The (110) surface of chalcopyrite CuInS2 (I-42d) (3.9 Å film) was studied in PET-MAD-S 1.6+D3(BJ) (machine-learned potential), where its surface energy per unit area equals 0.58 J/m^2.
The (11-20) face of NaTaN2 (R-3m, No. 166) (9.3 Å thick film) was studied in r2SCAN meta-GGA, where its surface energy per unit area equals 1.57 J/m^2.
Within EAM (force field), the (110) face of Fe2PtPd (Pmmm, No. 47) (8.8 Å thick film) is found to have a surface energy per unit area of 2.00 J/m^2.
The (101) surface of CoSn2 (I4/mcm) (6.1 Å film) was studied in DFT (PBE) (remark: doubtful: it includes the strain energy of another functional's geometry), where its surface energy per unit area equals 0.61 J/m^2.
Within PET-OMat-S (machine-learned potential), the (101) face of Ir2ZnB2 (I4/mmm, No. 139) (8.7 Å thick film) is found to have a surface energy per unit area of 1.85 J/m^2.
Within EAM (force field), the (110) face of fct CoPt (9.4 Å thick film) is found to have a surface energy per unit area of 2.56 J/m^2.
Within DFT (PBE), the (100) face of NaFeAs (P4/nmm, No. 129) (3.9 Å thick film) (remark: doubtful) is found to have a surface energy per unit area of 0.67 J/m^2.
Within DFT-LDA, the (100) face of V3B2 (P4/mbm, No. 127) (11.5 Å thick film) (remark: doubtful: it includes the strain energy of another functional's geometry) is found to have a surface energy per unit area of 4.49 J/m^2.